DFT results

PET-OMat-S (machine-learned potential) gives a nanosheet of Bi₃Sb₃Se₃TeS₅ (remark: doubtful: the cell and its end members may not have kept one structure) an energy of mixing from BiSbSeTe2 and BiSbSeS2 as such sheets of -3.628 meV/atom.